Simulation summary

| Compound | System | Method | Remark | Bond length As-Ga [Å] | Bond length As-In [Å] | Bond length As-N (to the adsorbate) [Å] |
|---|---|---|---|---|---|---|
| bare In0.5Ga0.5As(110) | surface As atom (bonded to Ga and In, and to N of the adsorbate; 1.2 Å above the adsorbate-free surface's top heavy atom) beside reacted NF3 (split into F2N (on As) and F (on Ga and In)), coverage 0.69 per nm² | r²SCAN+rVV10 | the alloy is an ordered stand-in; other products may be lower | 2.45 | 2.68 | 2.01 |